{"formula": "(010)-oriented orthorhombic MnFe4 surface", "sg": "Fmmm, orthorhombic", "case": "3.9 Å film", "xc": "AM05", "remark": "doubtful", "magnetic moment per atom [μB/atom]": 1.78}